formula; system; functional; remark; Arrhenius activation energy of the surface reaction starting from the adsorbed state at 250 °C [eV]; log10[k(250 °C)/s⁻¹] for the adsorbed precursor state reacting; lg(k_rev/s⁻¹), T = 250 °C; Arrhenius desorption energy E_des of the gaseous product, T = 250 °C [eV]; 250 °C desorption rate constant of the gaseous product, as log10(k/s⁻¹); log10 of the fraction of impinging molecules that react at 250 °C
amorphous SiO2 film surface with an areal OH density of 4.1/nm²; "reaction Mo(CO)6 → Mo(CO)5* + CO at a full inhibitor layer of acetic acid (bound by AcOH + OH* → C2H3O2* + H2O; 3.4 per nm²), less one molecule per cell,, at a gas pressure of 10 Pa, in a 1.45 nm² simulation cell"; transition-state theory on rev-vdW-DF2//r2SCAN+rVV10; "not checked against measurements; one patch of a glass that a learned potential made; the slab has a lower form; with estimated vibrations"; 1.41; -0.4; 9.9; 0.07; 12.8; -13.1